Calculated properties

Calculations on tetragonal Mo1 Si2 Ta2 (P4/mbm) with GGA-PBEsol yield an electronic density of states near the Fermi level (within about 0.2 eV) of 0.582 states/eV per atom, a VRH shear modulus G of 128.8 GPa, a Young's modulus (Voigt–Reuss–Hill average) of 325.7 GPa, an elastic stiffness constant C11 of 405.4 GPa, an elastic stiffness constant C12 of 150.4 GPa and an elastic stiffness constant C13 of 166.5 GPa.
Calculations on C4H7I2NS2 (Cc) (at 5 GPa) with rVV10 yield a softest optical mode frequency at q = 0 (negative if unstable) of 47.42 1/cm.
Calculations on monoclinic Ca2 Ge2 Ir3 P2 Pd1 (C2) with HSE (remark: doubtful: it includes the strain energy of another functional's geometry) yield a ΔH_f of -0.9 eV/atom.
Calculations on monoclinic As1 Ba2 Sb1 Si1 (P21/m) with r2SCAN+rVV10 yield a calculated electronic band gap of 0.0 eV.
Calculations on orthorhombic Al5 As3 Se3 (Pmm2) (at 1.5 gigapascals) with DD-r2SCANH yield a calculated electronic band gap of 2.3 eV.
With PET-MAD-S 1.6 (machine-learned potential), we obtain for tetragonal Ga4 Se1 Si2 Te1 (I-4) (at 1 gigapascals) an atomic volume of 24 Å³/atom.
With SevenNet-l3i5 (machine-learned potential), we obtain for trigonal Au7 Ni2 (P-31m) (uniaxial strain ε = -0.5% along [1-100]) an atomic volume of 17 Å³/atom.
Calculations on orthorhombic Al4 Cu2 Rh1 (Cmmm) (+2% equibiaxial strain in (001)) with r²SCAN yield an electronic density of states near the Fermi level (within about 0.2 eV) of 0.228 states/eV per atom and an average in-plane stress (tensile positive) of 5.329 GPa.
With r2SCAN+D4, we obtain for monoclinic C4H10N2S4 (P21/c) (under +3% shear between [010] and [001]) an average electron effective mass of 1.32 m_0.
Calculations on tetragonal Cd1 Co1 Ni2 (P4/mmm) with MS-B86bl yield an atomic volume of 13 Å³/atom.
With WC, we obtain for triclinic Al8 Fe9 In4 (P1) an electronic density of states near the Fermi level (within about 0.4 eV) of 0.624 states/eV per atom, an electron spin polarization in an energy window around E_F of -35.48 % and a maximum local spin moment of 2.060 Bohr magnetons.
Calculations on tetragonal Al12 Co1 Pt3 (P4/mmm) with GGA-PBEsol yield an electronic density of states near the Fermi level (within about 0.4 eV) of 0.405 states/eV per atom.
Calculations on tetragonal Mn5 Mo3 (P4/mmm) with GGA-PBEsol yield a ΔH_f of 0.1 eV/atom.
Calculations on Ni6SiSb (P4/mmm) with GGA-PBEsol yield a length of lattice vector a of 3.587 Å, a cell length c of 7.099 Å, a calculated density of 9.129 g/cc and a ⟨d_NN⟩ of 2.460 Å.
Calculations on VMo3Se7Te (P3m1) with r2SCAN+D3(BJ) yield a calculated density of 6.714 g/cc, a ⟨d_NN⟩ of 2.535 Å, a length of lattice vector a of 3.339 Å, a cell length c of 26.11 Å and a V-site bond length averaged over the 6 nearest neighbours of 2.491 Å.
Calculations on rhombohedral Se1 Ta3 Te7 W1 (R3m) with OFR2 yield an electronic density of states near the Fermi level (within about 0.4 eV) of 0.559 states/eV per atom.